Computed values

* amorphous HfO2 surface with an OH density of 6.7 nm⁻², reaction O-[C3H9Si]* + GaMe3 → O-GaMe2* + [C3H9Si]Me (GaMe3 = trimethylgallium) at a full inhibitor layer of (dimethylamino)trimethylsilane (bound by SiMe3(NMe2) + H* → SiC3H9* + C2H7N; 2.5 per nm²), less one molecule per cell,, 1.19 nm² cell, gas at 10 Pa: transition-state theory on rev-vdW-DF2//r2SCAN+rVV10 (remark: not checked against measurements; one patch of a glass that a learned potential made; with estimated vibrations) log10(k/s⁻¹) from the adsorbed state at 250 °C -8.8
* amorphous SiO2 surface with an OH density of 4.1 nm⁻², reaction O-[C3H9Si]* + NiCp2 → O-Ni(C5H5)* + [C3H9Si]C5H5 (NiCp2 = bis(cyclopentadienyl)nickel) at a full inhibitor layer of (dimethylamino)trimethylsilane (bound by SiMe3(NMe2) + H* → SiC3H9* + C2H7N; 2.8 per nm²), 1.45 nm² cell, gas at 10 Pa: transition-state theory on HSE06-D3(BJ)//r2SCAN+rVV10 (remark: not checked against measurements; one patch of a glass that a learned potential made; the slab has a lower form; with estimated vibrations) log10(k/s⁻¹) from the adsorbed state at 250 °C -19.9